At the MACE-MPA-0 (machine-learned potential) level, NiCuF$_6$ (R$\bar{3}$, #148) (remark: without LO-TO splitting) shows a highest-frequency Γ mode without LO–TO splitting of 441 cm-1.
At the rVV10 level, C$_{10}$H$_6$N$_4$O$_4$ (Fmmm, #69) (remark: without LO-TO splitting) shows a highest-frequency Γ mode without LO–TO splitting of 3130 cm-1.
At the PET-MAD-S 1.6 (machine-learned potential) level, BaScGeF (P4/nmm) (remark: without LO-TO splitting) shows a highest-frequency Γ mode without LO–TO splitting of 269 cm-1.
At the PBEsol level, Ga$_2$AlAs$_3$ (I$\bar{4}$m2, #119) (+2.4% biaxial strain in the (001) plane) (remark: without LO-TO splitting) shows a highest-frequency Γ mode without LO–TO splitting of 358 cm-1.